* C18H12N2Se2 [P-1, no. 2], pressure: 4 GPa: rVV10 first-shell C bond distance (max.) 1.438 Å, relative change in volume ΔV/V0 -13.71 %
* C6H14N4O6 [P2_1/c, no. 14], +1.5% (100) biaxial strain: HSE06+D3 first-shell C bond distance (max.) 1.338 Å, strain perpendicular to the (100) plane -1.914 %
* C8H22N2O20 [P-1, no. 2], pressure: 4.5 GPa: rVV10 first-shell C bond distance (max.) 1.293 Å, relative change in volume ΔV/V0 -15.34 %
* C20H17N3O3 [P1, no. 1], pressure: 1 GPa: rVV10 first-shell C bond distance (max.) 1.507 Å, relative change in volume ΔV/V0 -5.815 %
* C12H12S4 [P21/c], at 0.5 GPa: r²SCAN+D3(BJ) first-shell C bond distance (max.) 1.492 Å, relative change in volume ΔV/V0 -3.250 %
* beta-tetrathiafulvalene (C6H4S4): r²SCAN+D3(BJ) first-shell C bond distance (max.) 1.352 Å
* C18H12F4 [P-1, no. 2], +2% uniaxial deformation along [010]: HSE06+D3 first-shell C bond distance (max.) 1.449 Å, average strain perpendicular to the loading direction -0.878 %
* Hf2CN [C2/m, no. 12], pressure: 4.5 GPa: r2SCAN first-shell C bond distance (max.) 2.284 Å, relative change in volume ΔV/V0 -1.597 %
* C12H8AuN5O3 [C2, no. 5], +0.75% (001) biaxial strain: r²SCAN+D3(BJ) first-shell C bond distance (max.) 1.421 Å, strain perpendicular to the (001) plane -0.611 %
* C10H9BrClNO2 [P21], at 8 GPa: HSE06+D3 first-shell C bond distance (max.) 1.486 Å, relative change in volume ΔV/V0 -22.18 %
* C4H9NO2Se [P-1], at 1.5 GPa: r²SCAN+D3(BJ) first-shell C bond distance (max.) 1.256 Å, relative change in volume ΔV/V0 -5.895 %
* C16H4F6P2Se2 [P-1, no. 2], pressure: 6 GPa: HSE06+D3 first-shell C bond distance (max.) 1.447 Å, relative change in volume ΔV/V0 -21.05 %